| crystal | space group | system | functional | remark | enthalpy of formation [eV atom⁻¹] |
|---|---|---|---|---|---|
| CoNi2Fe2 | P4/m, No. 83 | 1 + 1 superlattice | GGA-PBEsol | - | -0.03 |
| RuTiSrBaO6 | P4mm, No. 99 | 1 + 1 superlattice | GGA-PBEsol | doubtful: it includes the strain energy of another functional's geometry | -2.56 |
| InAuSe2 | - | ultrathin sheet | LDA | doubtful: it includes the strain energy of another functional's geometry | -0.14 |
| PtIrW2Mo2Nb2 | P1, No. 1 | 2 + 2 superlattice | PW91 | doubtful: it includes the strain energy of another functional's geometry | -0.18 |
| Ti2AlBi | Pmma | - | PET-OMat-S (machine-learned potential) | - | -0.07 |
| ZrPdSi2 | Pmn21 | - | PET-OMAD-S (machine-learned potential) | - | -0.74 |
| ordered TlAl0.5Ga0.5SeTe | R3m, No. 160 | 1 + 1 superlattice | TPSS | doubtful: it includes the strain energy of another functional's geometry | -0.24 |
| Ni2PdCoGe2Si2 | Pm, No. 6 | 1 + 1 superlattice | vdW-DF-C09 | doubtful: it includes the strain energy of another functional's geometry | -0.42 |